At the r²SCAN ΔSCF on r²SCAN+rVV10 geometries level, an F atom (in C4F6; bonded to C; F-C 1.31 Å; one of 3 alike) of reacted hexafluorobutadiene (turned into C5H3F6 (with CH3 from the slab, on Si)) on α-cristobalite SiO2(101) with 2.4 OSiMe3 and 2.4 OH per nm² (coverage 0.61 per nm²) (remark: not checked against measurements; one of several forms of this termination; other products may be lower) shows a core-level F 1s binding-energy shift (relative to F bonded to C in gaseous C4F6, a mean over 6 such atoms) of -1.32 eV, an initial-state part of the F 1s shift (relative to F bonded to C in gaseous C4F6, a mean over 6 such atoms) of -0.53 eV and a final-state (screening) part of the F 1s shift (relative to F bonded to C in gaseous C4F6, a mean over 6 such atoms) of -0.79 eV. According to r²SCAN ΔSCF on r²SCAN+rVV10 geometries, an F atom (in F4Mo; bonded to Mo; F-Mo 1.91 Å) of reacted MoF6 (split into F4MoO (with O from the slab, on O and Ti) and 2 × F (on Ti)) on bare rutile TiO2(110) (coverage 0.87 per nm²) (remark: not checked against measurements; other products may be lower) has a core-level F 1s binding-energy shift (relative to F bonded to Mo in gaseous MoF6) of -4.18 eV, an initial-state part of the F 1s shift (relative to F bonded to Mo in gaseous MoF6) of -2.79 eV and a final-state (screening) part of the F 1s shift (relative to F bonded to Mo in gaseous MoF6) of -1.39 eV. At the HSE06 ΔSCF on r²SCAN+rVV10 geometries level, an F atom (in C4F6; bonded to C; F-C 1.39 Å; one of 3 alike) of reacted hexafluorobutadiene (inserted into a surface Ge-Si bond) on dimer-reconstructed Si0.5Ge0.5(100) bearing OH on Si and H on Ge in all dimers, in an alternating left-right pattern along the row (adsorbed at a surface density of 0.82 × 10¹⁴ per cm²) (remark: not checked against measurements; one random arrangement of the alloy; other products may be lower) shows a core-level F 1s binding-energy shift (relative to F bonded to C in gaseous C4F6, a mean over 6 such atoms) of -3.23 eV. According to RPBE ΔSCF on r²SCAN+rVV10 geometries, an F atom (bonded to Pt of the surface; F-surface Pt 1.95 Å) of reacted ClF3 (split into ClF (on Pt) and 2 × F (on Pt)) on clean Pt(111) (adsorbed at a surface density of 0.94 × 10¹⁴ per cm²) (remark: not checked against measurements; other products may be lower) has a core-level F 1s binding-energy shift (relative to F bonded to Cl in gaseous ClF3, a mean over 3 such atoms, after adding the adsorbate-free surface's work function) of -6.01 eV. According to HSE06 ΔSCF on r²SCAN geometries, F on the N site complexed with Ca on the Ga site (F_N–Ca_Ga) in GaN (charge +1, atom: F with 3 Ga at 2.13 to 2.23 Å and 1 Ca at 2.22 Å, part of the defect) (remark: such values missed their lab check, which had only other elements) has a core-level F 1s binding-energy shift (relative to F on N's site at charge +2) of -0.14 eV. At the PBEsol ΔSCF on r²SCAN+rVV10 geometries level, an F atom (in F5Mo; bonded to Mo, and to Zn of the surface; F-Mo 2.09 Å, F-surface Zn 1.91 Å) of reacted MoF6 (split into F5MoO (with O from the slab, on Zn) and F (on Zn)) on fluorinated wurtzite-phase ZnO(10-10) carrying 11.9 F/nm² (adsorbed at a surface density of 0.75 × 10¹⁴ per cm²) (remark: not checked against measurements; the surface is metastable, as it has a lower form; other products may be lower) shows a core-level F 1s binding-energy shift (relative to F bonded to Mo in gaseous MoF6) of -1.84 eV. According to r²SCAN ΔSCF on r²SCAN+rVV10 geometries, an F atom (bonded to Cl; accepting an H bond from N; one of 3 alike) of intact adsorbed ClF3 on NH2/NH-terminated a-Si3N4 (4.3 NH2 nm⁻², 4.3 NH nm⁻²) (adsorbed at a surface density of 0.86 × 10¹⁴ per cm²) (remark: not checked against measurements; one small patch, and a learned potential made the glass; the surface is metastable, as it has a lower form; at best metastable, as a reacted form is lower; less sure, as electrons probably drifted into a level that the hole pulls down) has a core-level F 1s binding-energy shift (relative to F bonded to Cl in gaseous ClF3, a mean over 3 such atoms) of -4.94 eV and a final-state (screening) part of the F 1s shift (relative to F bonded to Cl in gaseous ClF3, a mean over 3 such atoms) of -2.17 eV. At the PBEsol ΔSCF on r²SCAN+rVV10 geometries level, an F atom (bonded to C; one of 4 alike) of intact adsorbed hexafluoroacetylacetone (enol) on bare, unpassivated (0001) surface of the α polymorph of Al2O3 (adsorbed at a surface density of 0.73 × 10¹⁴ per cm²) (remark: not checked against measurements; at best metastable, as a reacted form is lower; a bond of the surface opens) shows a core-level F 1s binding-energy shift (relative to F bonded to C in gaseous Hhfac, a weighted mean over 5 such atoms) of -0.37 eV. According to PBEsol ΔSCF on r²SCAN+rVV10 geometries, an F atom (bonded to Ir of the surface; one of 3 alike) of reacted ClF3 (split into Cl (on Ir) and 3 × F (on Ir)) on Ir(111), with a quarter layer of O in fcc hollows (2×2) (coverage 0.98 per nm²) (remark: not checked against measurements; other products may be lower) has a core-level F 1s binding-energy shift (relative to F bonded to Cl in gaseous ClF3, a mean over 3 such atoms, after adding the adsorbate-free surface's work function) of -5.37 eV. At the PBEsol ΔSCF on r²SCAN+rVV10 geometries level, an F atom (in C4F5; bonded to C; F-C 1.31 Å; one of 2 alike) of reacted hexafluorobutadiene (split into F (on Hf) and C4F5 (on O)) on (-111) face of monoclinic-phase HfO2 hydroxylated to 2.3 terminal and 2.3 bridging OH nm⁻² with 2.3 coadsorbed H2O nm⁻² (adsorbed at a surface density of 0.76 × 10¹⁴ per cm²) (remark: not checked against measurements; other products may be lower) shows a core-level F 1s binding-energy shift (relative to F bonded to C in gaseous C4F6, F-C 1.31 Å) of -1.78 eV. According to HSE06 ΔSCF on r²SCAN+rVV10 geometries, an F atom (in C5HF6O2; bonded to C; 3.2 Å above the adsorbate-free surface's top heavy atom; one of 3 alike) of reacted hexafluoroacetylacetone (enol) (split into C5HF6O2 (on Y) and H (on O)) on fluorinated (111) face of bixbyite-structured Y2O3 carrying 3.1 bridging fluorine atoms per square nanometer (adsorbed at a surface density of 0.52 × 10¹⁴ per cm²) (remark: not checked against measurements; other products may be lower) has a core-level F 1s binding-energy shift (relative to F bonded to C in gaseous Hhfac, a mean over 3 such atoms) of -1.18 eV. According to PBEsol ΔSCF on r²SCAN+rVV10 geometries, an F atom (bonded to Si of the surface; one of 3 alike) of reacted ClF3 (split into Cl (on Si) and 3 × F (on Si)) on Si(100)-(2×1):Cl with Cl–Si–Si–Cl dimers (adsorbed at a surface density of 0.85 × 10¹⁴ per cm²) (remark: not checked against measurements; other products may be lower) has a core-level F 1s binding-energy shift (relative to F bonded to Cl in gaseous ClF3, a mean over 3 such atoms) of -1.53 eV. At the r²SCAN ΔSCF on r²SCAN+rVV10 geometries level, an F atom (bonded to Ga of the surface) of reacted XeF2 (split into Xe (with no bond to the surface), F (on Ga) and F (on As)) on bare GaAs (110) substrate (adsorbed at a surface density of 0.74 × 10¹⁴ per cm²) (remark: not checked against measurements; other products may be lower) shows a core-level F 1s binding-energy shift (relative to F bonded to Xe in gaseous XeF2) of -3.16 eV, an initial-state part of the F 1s shift (relative to F bonded to Xe in gaseous XeF2) of -1.56 eV and a final-state (screening) part of the F 1s shift (relative to F bonded to Xe in gaseous XeF2) of -1.60 eV. According to all-electron r²SCAN ΔSCF on r²SCAN+rVV10 geometries, an F atom (bonded to F; one of 2 alike) of gaseous fluorine (F2) (one molecule in free space) has a core-level F 1s binding-energy shift (relative to F bonded to H in gaseous HF) of 2.37 eV. At the r²SCAN ΔSCF on r²SCAN+rVV10 geometries level, an F atom (bonded to C, and to Ti of the surface) of intact adsorbed CF3 on bare TiN (100) substrate (adsorbed at a surface density of 0.86 × 10¹⁴ per cm²) (remark: not checked against measurements) shows a core-level F 1s binding-energy shift (relative to F bonded to H in gaseous HF, after adding the adsorbate-free surface's work function) of -5.24 eV, an initial-state part of the F 1s shift (relative to F bonded to H in gaseous HF, after adding the adsorbate-free surface's work function) of -0.67 eV and a final-state (screening) part of the F 1s shift (relative to F bonded to H in gaseous HF, after adding the adsorbate-free surface's work function) of -4.57 eV. At the r²SCAN ΔSCF on r²SCAN+rVV10 geometries level, an F atom (bonded to C; F-C 1.32 Å; one of 2 alike) of intact adsorbed hexafluoroacetylacetone (enol) on bare MgO (100) substrate (adsorbed at a surface density of 0.71 × 10¹⁴ per cm²) (remark: not checked against measurements; at best metastable, as a reacted form is lower; a bond of the surface opens) shows a core-level F 1s binding-energy shift (relative to F bonded to C in gaseous Hhfac, F-C 1.35 Å) of -1.34 eV, an initial-state part of the F 1s shift (relative to F bonded to C in gaseous Hhfac, F-C 1.35 Å) of -0.65 eV and a final-state (screening) part of the F 1s shift (relative to F bonded to C in gaseous Hhfac, F-C 1.35 Å) of -0.69 eV. At the HSE06 ΔSCF on r²SCAN+rVV10 geometries level, an F atom (in F5Mo; bonded to Mo; F-Mo 1.85 Å) of reacted MoF6 (split into F5Mo (on O and Sn) and F (on Sn)) on pristine rutile SnO2(110) (adsorbed at a surface density of 0.78 × 10¹⁴ per cm²) (remark: not checked against measurements; other products may be lower; less sure, as electrons probably drifted into a level that the hole pulls down) shows a core-level F 1s binding-energy shift (relative to F bonded to Mo in gaseous MoF6) of -1.80 eV. At the PBEsol ΔSCF on r²SCAN+rVV10 geometries level, an F atom (bonded to C, and to Zr of the surface) of intact adsorbed CHF3 on hydroxylated (-111) surface of monoclinic ZrO2 with 4.5 bridging OH groups per nm² (adsorbed at a surface density of 0.75 × 10¹⁴ per cm²) (remark: not checked against measurements) shows a core-level F 1s binding-energy shift (relative to F bonded to C in gaseous CHF3) of -1.37 eV. According to HSE06 ΔSCF on r²SCAN geometries, Sr on the Hf site complexed with F on the O site (Sr_Hf–F_O) in HfZrO4 (No. 7) (polar orthorhombic phase, Hf and Zr in alternate (001) planes, charge -1, on the O site with 2 Hf at 2.04 to 2.13 Å and 1 Zr at 2.17 Å, atom: F with 1 Hf at 2.15 Å, 1 Zr at 2.15 Å, 1 Sr at 2.26 Å and 5 O at 2.35 to 2.77 Å, part of the defect) (remark: such values missed their lab check, which had only other elements) has a core-level F 1s binding-energy shift (relative to F on O's site at charge +1) of -0.47 eV. According to PBEsol ΔSCF on r²SCAN geometries, F on the O site complexed with Ca on the La site (F_O–Ca_La) in rhombohedral perovskite LaAlO3 (charge 0, atom: F with 2 Al at 2.01 to 2.02 Å, 1 Ca at 2.51 Å and 3 La at 2.75 to 3.02 Å, part of the defect) (remark: such values missed their lab check, which had only other elements) has a core-level F 1s binding-energy shift (relative to F on O's site at charge +1) of -0.27 eV. At the PBEsol ΔSCF on r²SCAN+rVV10 geometries level, an F atom (in F5W; bonded to W; F-W 1.87 Å) of the adsorbed product of the step WF6 → WF5* + F* on clean Pd(111) (adsorbed at a surface density of 0.95 × 10¹⁴ per cm²) (remark: not checked against measurements; the product may have lower forms; a charge-transfer final state, so the main line may lie higher) shows a core-level F 1s binding-energy shift (relative to F bonded to W in gaseous WF6, after adding the adsorbate-free surface's work function) of -4.58 eV. According to PBEsol ΔSCF on r²SCAN+rVV10 geometries, an F atom (bonded to Ge of the surface; 0.1 Å above the adsorbate-free surface's top heavy atom) of reacted ClF3 (split into ClF (on H) and 2 × F (on Ge)) on Ge(100)-(2×1):H with H–Ge–Ge–H dimers (adsorbed at a surface density of 0.78 × 10¹⁴ per cm²) (remark: not checked against measurements; other products may be lower) has a core-level F 1s binding-energy shift (relative to F bonded to Cl in gaseous ClF3, a mean over 3 such atoms) of -4.53 eV. According to PBEsol ΔSCF on r²SCAN geometries, an interstitial H atom complexed with F on the O site (H_i–F_O) in alpha-SnO (No. 129) (charge 0, atom: F with 2 Sn at 2.15 Å and 2 O at 2.78 Å, part of the defect) (remark: such values missed their lab check, which had only other elements) has a core-level F 1s binding-energy shift (relative to F on O's site at charge +1) of -0.84 eV.